BiSbTe3 in P2/m, No. 10, hydrogen substitutional on tellurium (HTe), ordered alloy, 2n site, 1 Sb + 2 Bi nearest neighbours at a mean 3.04 Å / DD-RSH-CAM (remark: this charge state isn't settled) / H–Sb nearest-neighbour bond length for charge +1 1.76 Å / displacement of H from the lattice site in charge state +1 1.23 Å / H–Sb nearest-neighbour bond length for charge -1 1.75 Å / displacement of H from the lattice site in charge state -1 1.28 Å